First-principles data

Compound & Theory & Remark & Result \\
\hline
cubic SrTiO₃(100) covered by hexagonal MgTe(112̄0) & r2SCAN+rVV10 & - & W_sep 0.848 J/m²; minimum interfacial distance 2.14 Å; dipole-induced potential shift at the interface 1.82 eV \\
Ag(111) on Nb-ended Nb2AlC(0001) (211 MAX structure) & r2SCAN+rVV10 & - & W_sep 3.25 J/m²; work of adhesion Wad (at most 2γ_metal) 2.48 J/m²; contact angle (CA) 0 deg; interfacial distance 2.49 Å \\
Ir(111) on HfO₂(111) (baddeleyite structure) & r2SCAN+rVV10 & this method failed a lab check: a work of adhesion's change between two substrates & W_sep 1.40 J/m²; work of adhesion Wad (at most 2γ_metal) 1.40 J/m²; contact angle (CA) 121 deg \\
hexagonal V₂AlC(0001) covered by A15 Nb₃Te(111) & r2SCAN+rVV10 & - & W_sep 4.26 J/m²; minimum interfacial distance 2.61 Å; contact potential difference Φ(Nb₃Te) − Φ(V₂AlC) -1.32 eV \\